DFT results

formula & symmetry & case & method & remark & result \\
\hline
Ba2RuZnN & P4/mmm & - & DFT (PBEsol) & - & bulk modulus 63 GPa \\
Hf4SnS4Se6 & P3m1 & uniaxial strain ∥ [1-100]: +1% & DFT-LDA & - & theoretical minimum direct band gap 0.948 eV \\
Rb2LiCrH6 & P-3m1 & - & mTASK & - & effective mass of electrons 2.14 m0 \\
AuFeClBr3 & P1 & - & HSE06 hybrid DFT & - & net spin moment 0.00 μB per atom \\
Ta3Co2Cu3 & P-62m & - & r2SCAN meta-GGA & - & cell volume per atom 14.0 Å^3/atom \\
Mg3Hg2S4Se & I-4m2 & - & DFT (PBEsol) & - & mh* (harmonic average over directions) 0.390 m0 \\
MgPd5AlGa & I4mm & - & PET-OMat-S (machine-learned potential) & - & elastic stiffness c44 71.37 GPa; isotropic Poisson ratio (VRH) 0.331; vL (polycrystal) 4.701 km s⁻¹; aggregate shear-wave velocity VS 2.361 km s⁻¹; Debye temperature ΘD from the average sound velocity 318.5 K \\
CoTi2Cu2 & P-3m1 & - & DFT (PBEsol) & - & cell volume per atom 13.1 Å^3/atom \\
CoPtNi4 & Pm & - & EAM (force field) & - & arithmetic mean of the Voigt and Reuss shear moduli 71.10 GPa; Hill-averaged Young's modulus 189.9 GPa; isotropic Poisson ratio (VRH) 0.335; vL (polycrystal) 4.904 km s⁻¹; aggregate shear-wave velocity VS 2.441 km s⁻¹; Debye temperature ΘD from the average sound velocity 363.0 K \\
D022 ZrAl3 & - & - & r2SCAN meta-GGA & - & elastic stiffness c13 47.80 GPa; elastic stiffness c33 215.5 GPa; elastic stiffness c44 98.13 GPa; isotropic Poisson ratio (VRH) 0.176; vL (polycrystal) 7.508 km s⁻¹; aggregate shear-wave velocity VS 4.708 km s⁻¹ \\
Li2InGaS4 & I-42m & - & SCAN & - & theoretical minimum direct band gap 2.483 eV \\
CaCu4As2 & P4_2/mnm & - & r2SCAN meta-GGA & - & theoretical density 6.790 g cm⁻³; nearest-neighbor distance averaged over all atoms 2.524 Å; a-axis lattice constant 7.457 Å; lattice constant c 3.907 Å; mean distance d_avg of the 6 nearest atoms from the As site 2.476 Å \\
KNaZnCdSbP & P3m1 & - & DFT (PBEsol) & - & median optical transition energy 2.882 eV \\
Pt3SSe5 & Cm & - & rev-vdW-DF2 & - & cell volume per atom 20.3 Å^3/atom \\
NiPtCuAl5 & P4mm & - & DFT-LDA & doubtful: it includes the strain energy of another functional's geometry & ΔEf -0.46 eV atom⁻¹ \\
GdCu2Ge2 & I4/mmm & - & BEEF-vdW & - & mean density of states in a window of roughly ±0.2 eV centred on EF 0.282 states/eV per atom; spin polarization near the Fermi level -14.26 %; largest local magnetic moment (spin contribution) 6.751 μ_B \\
Cu3Au-type Ni3Sn & - & -1% equibiaxial strain in (001) & DFT (PBEsol) & - & mean carrier speed at the Fermi energy 1.540 10⁵ m/s; E(ε) − E(0) 2.203 meV atom⁻¹; mean in-plane normal stress in the tension-positive convention -2.830 GPa \\
Ti2NbMoSi4 & Pmmm & - & r2SCAN meta-GGA & - & mean density of states in a window of roughly ±0.2 eV centred on EF 0.483 states/eV per atom \\
YMg2La & Fm-3m & - & SOGGA & - & mean density of states in a window of roughly ±0.2 eV centred on EF 1.056 states/eV per atom; mean carrier speed at the Fermi energy 3.013 10⁵ m/s \\
In3AlN3As & P3m1 & - & DFT (PBEsol) & - & mean density of states in a window of roughly ±0.2 eV centred on EF 0.183 states/eV per atom \\
BaCrMoO6 & Cm & - & MACE-MPA-0 (machine-learned potential) & doubtful: it relaxed to a cell whose proportions differ from the given one's by over 8% & lowest zone-centre optic mode frequency (negative when imaginary) 55.21 cm⁻¹ \\
NaScAs2O7 & C2 & - & DFT (PBEsol) & - & cell volume per atom 13.2 Å^3/atom \\
Bi2SO5 & P1 & at 7.5 GPa & vdW-DF-cx & - & effective mass of electrons 0.45 m0 \\
Ba2SrTa2O8 & R-3m & - & HSE06 hybrid DFT & doubtful & mh* (harmonic average over directions) 2.570 m0 \\